Computed values

Formula & Space group & Case & Functional & Remark & Effective mass of electrons [mₑ] & expt. \\
\hline
wurtzite GaP & P63mc & -0.75% biaxial strain in the (0001) plane & LDA & - & 0.30 & unstrained GaP (zincblende, F-43m): electron mass 0.35 m_e (X minimum) \\
monoclinic Tl$_3$AsSe$_2$S & Cm, no. 8 & +2.25% biaxial strain in the (001) plane & GGA-PBEsol & doubtful: the gap is so narrow that the bands may be inverted & 0.27 & - \\